First-principles data

wurtzite AlN alloyed with Ca and Hf at 4.17% and 4.17% of the cation sites, respectively, zero stress, one Al44Ca2Hf2N48 special quasirandom structure (SQS)
functional: HSE06
remark: the same calculation in r2SCAN+rVV10 missed its lab check
thickness coupling coefficient kt²: 9.5 %

AlN, substitutional carbon impurity at the aluminum site, each chemical potential set to the energy per atom of the pure element
functional: rev-vdW-DF2 with HSE06 band edges
remark: not checked against measurements
defect formation energy E^f for a mid-gap Fermi level: 6.34 eV
most stable charge state with the Fermi level at midgap: 1 e

the reaction Ru(chd)(CO)3* → Ru(chd)(CO)2* + CO* on Ru(0001) precovered with 7.5 O per nm², 1.59 nm² cell, chd: 1,3-cyclohexadiene
functional: harmonic transition-state theory on optB88-vdW//rev-vdW-DF2
remark: the same calculation in rev-vdW-DF2 missed its lab check on clean surfaces' barriers; may be too fast, as any rise to the separated fragments isn't counted
decadic logarithm of the forward rate coefficient in s⁻¹ at 200 °C: 8.7
decadic logarithm of the forward rate coefficient in s⁻¹ at 300 °C: 9.5
decadic logarithm of the forward rate coefficient in s⁻¹ at 400 °C: 10.0
log10 of the reactive sticking coefficient at 300 °C, neglecting site blocking by the layer: 0.0

GaP, substitutional sulfur impurity at the phosphorus site, each chemical potential set to the energy per atom of the pure element
functional: r2SCAN with HSE06 band edges
remark: not checked against measurements
defect formation energy E^f for a mid-gap Fermi level: 0.00 eV
most stable charge state with the Fermi level at midgap: 1 e

Ir, iridium-vacancy-assisted migration of iridium-site copper, path: the lowest for long-range travel
functional: r2SCAN
remark: a rival form or path lies close; the same calculation in PBEsol missed its lab check
activation volume for migration (positive when the barrier increases with pressure): 2.3 Å³
strain derivative of the migration barrier for biaxial strain in the (111) plane (tensile positive), minimum over orientations: -131 meV/%
biaxial strain sensitivity of the activation energy for migration, (111) plane, tension positive, signed maximum over orientations: -53 meV/%
(∂Em/∂ε)_min over orientations, uniaxial stress along [100], tension positive: -140 meV/%
(∂Em/∂ε)_max over orientations, uniaxial stress along [100], tension positive: 35 meV/%

the gas-phase dissociative ionization e⁻ + Rh(EtCp) → Rh + EtCp⁺ + 2 e⁻
functional: r2SCAN-D4//ωB97X-D3(BJ)
remark: not checked against measurements; a ground state's spin is unsure; an atom's spin-orbit lowering may be too small
thermodynamic energy threshold E_thr at 0 K: 10.81 eV

NiI⁻ + H dissociation channel of isolated NiHI⁻
functional: ωB97M-V//ωB97X-D3(BJ)
remark: not checked against measurements; a ground state's spin is unsure
fragmentation energy at 0 K: 3.50 eV

layered hexagonal AlN alloyed with B (4.17% of the cation sublattice), flat layers imposed, in-plane lattice fixed to that of wurtzite (0001) at -1% biaxial strain, one Al46B2N48 special quasirandom structure
functional: r2SCAN+rVV10
remark: not checked against measurements
unit-cell edge length a: 3.052 Å
c-axis lattice constant: 4.556 Å

amorphous indium gallium zinc oxide with an atomic ratio of In:Ga:Zn = 1:2:1, Ga atom (neighbours O at 1.84, 1.91, 1.91 and 1.92 Å; nearest metal In at 3.06 Å; 4.52 Å from the defect) at an O vacancy (charge +1; the missing O was bonded to 1 In, 1 Ga and 1 Zn; nearest metals In at 1.9 Å, Zn at 2.0 Å, Ga at 2.7 Å, Zn at 3.4 Å and Ga at 3.5 Å)
functional: LAK on r2SCAN geometries
remark: a learned potential made the glass; it may ionize in a larger cell; this form is never the stable one in HSE06
s contribution to the local spin moment in the PAW sphere: 0.003 electrons
p-electron spin moment of the atom within its PAW sphere: 0.001 electrons
atomic d spin population ρd within the PAW radius: 0.001 electrons

elementary step RuCl4* → RuCl3* + Cl* on the Ru/Si-terminated (110) surface of RuSi in the CsCl structure type
functional: RPBE//rev-vdW-DF2
remark: further bonds break past the saddle
energy barrier for the surface reaction from the adsorbed initial state: 0.33 eV
saddle-point energy with respect to the gaseous reactant: -2.01 eV

CCCHCHCC adsorbed on Al/Ir-terminated IrAl(110)
functional: rev-vdW-DF2
shortest C–Ir bond length between adsorbate and surface: 1.92 Å
shortest C–Al bond length between adsorbate and surface: 2.22 Å
longest C-C bond length in the adsorbate: 1.45 Å
C–H bond length in the adsorbate: 1.09 Å

the aqueous reaction H2O + Si(OH)(SiH3)2(SnH3) → Si(OH)2(SiH3)(SnH3) + SiH4, undissociated molecules at 1 mol/L in pure water, no explicit solvent
functional: DLPNO-CCSD(T)/CBS//B3LYP-D4 plus ωB97M-V/SMD solvation
remark: checked against only a few measurements
Gibbs free energy of reaction at 25 °C: -90.7 kJ mol⁻¹

nitrogen-deficient layered hexagonal Al0.67Sc0.33N (no buckling allowed) with Mg at a cation fraction of 6.25% compensated by vacancies at 2.08% of the nitrogen positions, zero stress, one Al29Sc16Mg3N47 special quasirandom structure (SQS)
functional: LDA
remark: not checked against measurements
energy relative to the wurtzite phase: 19.3 meV per formula unit

NH3 adsorbate on the Hf/N-terminated HfN(100) facet
functional: rev-vdW-DF2
remark: the program warned about an electronic state
ΔE_ZPE,ads: 0.08 eV
q_Bader(ads): -0.03 e
work function shift on adsorption at 1 adsorbate per 1.03 nm²: -0.31 eV
highest adsorbate normal-mode frequency (harmonic approximation): 3399 cm-1

alpha-Al2O3 (space group R-3c), P on Al's site, net spin 1 μB at charge -3 and 0 μB at charge -4
functional: HISS
remark: one charge is never the lowest (negative U); an unsure charge correction; such barriers missed their lab check, and real ones can be far lower
classical barrier for electron capture at charge state -3 (configuration-coordinate diagram): 0.03 eV
Marcus barrier height for electron trapping at the defect with charge -3: 0.01 eV

clean (110) surface of tungsten, surface W atom (bonded to 10 W, and to N of the adsorbate; level with the adsorbate-free surface's top heavy atom; one of 4 alike) beside adsorbed atomic N, adsorption density 0.88 nm⁻²
functional: r2SCAN+rVV10
minimum bond distance r_min(W–W): 2.73 Å
longest W-W bond distance: 3.23 Å
W(surface)-N(adsorbate) bond distance: 1.95 Å

reactant complex of the gas-phase reaction CH3C(O)OH + SiF(OSiH3)3 → HF + Si(OSiH3)3(OC(O)(CH3)), singlet; second reactant: a molecular model of a fluoride; surface modeled: silica
functional: r2SCAN-D4//ωB97X-D3(BJ)
remark: not checked against measurements
enthalpy minus the summed enthalpies of the isolated reactants, all at 298 K: -39.2 kJ mol⁻¹

anatase TiO2, substitutional copper impurity at the titanium site, charge -2, spin 1/2, about C2v symmetry, nucleus: Cu with 6 O at 1.95 to 2.32 Å, part of the defect and with the most spin
functional: HSE06
remark: transition-metal guests' couplings missed their lab check; much of the isotropic part may be the PAW potential's error; the orbital term is left out, and may be large
Fermi contact contribution to the ⁶³Cu hyperfine coupling: -255 MHz

otherwise clean Si0.5Ge0.5(001)-2×1, strained to the lattice of Si (−2.0%), reaction SiH3* → SiH2* + H* (decomposition of an adsorbed fragment; the group's H moves to a surface Si atom that is three or more bonds from its site, and its Si atom bonds to a surface Ge atom that is two bonds from its site) at the two atoms of one dimer (Si-SiH3 and Si-H), 2.36 nm² cell
functional: RPBE//r2SCAN+rVV10
remark: not checked against measurements; one random arrangement of the alloy; the reference surface relaxed to a lower form
reaction energy for forming the product at the most favourable site found: -0.16 eV

an adlayer of ZrCp on Si-terminated ZrSi2(021) (axes c < a < b), 1.53 nm² cell
functional: optB88-vdW//rev-vdW-DF2
remark: not checked against measurements; at best metastable in rev-vdW-DF2; a forced packing, past saturation
adsorbate formation energy averaged over the layer, 6.6 nm⁻², with chemical potentials set by Zr(s), CH4(g) and H2(g): 5.00 eV

[Fe(C2H4NO2)(OH)(H2O)3]⁺ cation in water, octahedral, sextet, ligand bound by 1 amine N and 1 carboxyl O; ligand, in any protonation state: glycinate
functional: ωB97M-V/SMD//B3LYP-D4 with no outer waters
HOMO energy level (E_HOMO): -10.014 eV
ε_LUMO (orbital may be diffuse): -1.078 eV
continuum solvation energy: -381.7 kJ mol⁻¹
total dipole moment (COM origin): 10.82 D

the reaction SiHN(CH3)2* → SiN(CH3)2* + H* on Si-terminated tetragonal MoSi2(112)
functional: rev-vdW-DF2
remark: a lower path, on which other bonds change too, may exist; the barrier may be too low, as DFT didn't follow the whole path
breaking Si-H bond distance at the TS: 2.15 Å
imaginary frequency of the transition state (magnitude, rigid slab): 75 cm-1
Q_ads^TS (Bader, net): -0.43 e
zero-point energy correction to the forward activation energy: -0.05 eV

RhCl(PF3)2(ads) → Rh(PF3)2(ads) + Cl(ads) on Rh(111) at a Cl precoverage of 2.5 nm⁻², surface cell area 1.57 nm²
functional: RPBE//rev-vdW-DF2
saddle-point energy with respect to the gaseous reactant: -1.43 eV
coverage-induced shift of the transition-state energy from its clean-surface value, both relative to the gas phase: 0.18 eV

baddeleyite-type HfO2, substitutional tungsten impurity at the hafnium site, charge state +2, free-carrier scattering neglected, defect concentration 1 × 10²⁰ cm⁻³, directionally averaged
functional: HSE06 (partly with r2SCAN force constants) + T-matrix and Boltzmann transport
remark: the same calculation in r2SCAN missed its lab check on dopants that give free carriers; the defect's scattering is probably a little low; the change in the bonds probably reaches beyond the atoms calculated; the host's anharmonic force constants fit less well than usual
phonon thermal conductivity at 300 K with defect-induced force-constant changes but no mass difference: 12.0 W m-1 K-1

reaction [Co(C3H4N2)(H2O)5]³⁺ ⇌ [Co(C3H3N2)(H2O)5]²⁺ + H⁺ in aqueous solution, ligand, in any protonation state: imidazole
functional: PBE0-D3(BJ)/SMD//B3LYP-D4 with no outer waters and a literature proton hydration energy
remark: the same calculation in ωB97M-V/SMD missed its lab check; the method's mean absolute error on like measurements is 4.1 log units; a ligand is largely a radical, so the oxidation state is only formal; a species may have a lower form
pK_a at 25 °C: -5.1

Pca2₁ ZrO2 with 6.25% Gd on cation sites, compensated by vacancies on 1.56% of O sites, (111) film with εxx = εyy = -2% in the film plane, one Zr30Gd2O63 SQS supercell, homogeneous reversal, former spacer layers carrying the polarization afterwards and former polar layers acting as spacers
functional: r2SCAN+rVV10
remark: not checked against measurements; the polar phase is strongly distorted
ferroelectric switching energy barrier: 26.1 meV per formula unit
energy of the polarization-reversed state with respect to the starting state, for a fixed dopant arrangement: 14.5 meV per formula unit
spontaneous polarisation along c, taken as half the switched charge: 43.6 μC/cm²
out-of-plane component of the spontaneous polarization (Ps): 25.9 μC/cm²

BaPdSb2 (space group Cmcm, No. 63), DFT-r2SCAN optimised structure, a0 < c0 < b0
functional: PBEsol + Boltzmann transport with a constant relaxation time
remark: the same calculation in r2SCAN missed its lab check on Hall coefficients for a constant mean free path; without dispersion, so weakly bound layers or chains may lie too far apart; so anisotropic that a polycrystal's value can lie far from the mean
ordinary low-field Hall coefficient RH for B ∥ a at 295 K (negative for electrons): -6.06 ×10⁻¹⁰ m³/C
weak-field ordinary Hall coefficient at 295 K with the magnetic field along the b axis: 2.12 ×10⁻¹⁰ m³/C
normal Hall coefficient at 295 K in a weak magnetic field parallel to c (negative for n-type conduction): 11.1 ×10⁻¹⁰ m³/C
directional mean of the ordinary Hall coefficient for ωcτ ≪ 1 at 295 K (RH < 0 for electrons): 2.38 ×10⁻¹⁰ m³/C

gaseous CoI2, 10 Pa in a N2 background of 100 Pa
functional: unimolecular rate theory on CCSD(T)//PBE0-D3(BJ)
remark: the same calculation in ωB97M-V missed its lab check on main-group rates; spin-orbit coupling is treated only roughly; a large T1 diagnostic
log10 of an upper bound on the summed rates of all one-step unimolecular decomposition channels in s⁻¹ at 100 °C: -30.2
log10 of an upper bound on the summed rates of all one-step unimolecular decomposition channels in s⁻¹ at 200 °C: -21.6
log10 of an upper bound on the summed rates of all one-step unimolecular decomposition channels in s⁻¹ at 300 °C: -16.1
log10 of an upper bound on the summed rates of all one-step unimolecular decomposition channels in s⁻¹ at 400 °C: -12.2

B19 WIr (space group Pmma), (100) top surface, current in that plane and perpendicular to [010], single crystal with fully diffuse surfaces
functional: r2SCAN + a Boltzmann size-effect model
remark: not checked against measurements; its bulk resistivity comes from a calculation that missed its lab check
thin-film resistivity at 295 K and 5 nm thickness: 20.4 μΩ·cm
thin-film resistivity at 295 K and 10 nm thickness: 16.0 μΩ·cm
thin-film resistivity at 295 K and 20 nm thickness: 13.7 μΩ·cm

one Pd atom on free-standing monolayer 1H-MoSe2 with two neighbouring empty Se columns
functional: r2SCAN+rVV10
remark: this method missed its lab check
binding strength at the deepest site, measured from the isolated atom (positive if bound): 4.14 eV
transition-state energy for penetration relative to the free atom: -3.89 eV
energy at the most stable site relative to bulk Pd: 0.29 eV
energy at the through-sheet saddle point with respect to bulk palladium: 0.55 eV
energy relative to an adatom on the pristine sheet at its deepest site: -1.66 eV
transition-state energy of through-layer migration, adatom on the pristine layer as reference: -1.40 eV

B in place of Hf at the 180° domain wall on (010) in polar orthorhombic (Pca21) Hf0.5Zr0.5O2, with the tetragonal pattern reversed and the polar layers in register, which is locally Pbca, cations ordered in planes that alternate along c, charge -1, defect at (0, 0, 0) of the non-polar parent's cell, one defect per 53 Å² of wall
functional: r2SCAN+rVV10
distance from B to its nearest bonded neighbour at the lowest-energy domain-wall site: 1.38 Å
QB(B), lowest-energy site at the wall: 2.42 e
min. B bond length (preferred domain): 1.46 Å
QB(B), lower-energy domain: 2.43 e

aqueous conversion of [Pb(C2O4)(H2O)2] (distorted seesaw, singlet, ligand bound by 2 carboxyl O) to [Pb(C2O4)(H2O)] (trigonal pyramidal, singlet, ligand bound by 2 carboxyl O), balanced by liquid water; ligand, in any protonation state: oxalate
functional: r2SCAN-D4/SMD//B3LYP-D4 with no outer waters
remark: not checked against measurements
standard free energy change ΔG° at 25 °C: 1.8 kJ mol⁻¹